With r2SCAN+rVV10, we obtain for Ni2PdSc3 (space group P4/mmm) an E_f of -0.63 eV atom⁻¹. With SevenNet-0 (machine-learned potential), we obtain for Mg7S3Te4 (space group R3m) (remark: without LO-TO splitting) a highest-frequency Γ mode without LO–TO splitting of 349 cm⁻¹. Calculations on MoCrSm2O8 (space group I-4m2) (uniaxial strain ε = +1.5% along [001]) with HISS (remark: doubtful: the run may have ended in a false, metastable or unconverged electronic or spin state) yield a largest atomic spin magnetic moment of 5.387 Bohr magnetons. Calculations on IrLa4SeS2 (space group P2/m) (uniaxial strain ε = -2.4% along [001]) with r²SCAN yield a mean density of states in a window of roughly ±0.2 eV centred on EF of 0.756 states/eV per atom, an elastic strain energy of 3.988 meV atom⁻¹ and a tension-positive uniaxial stress of -1.821 GPa.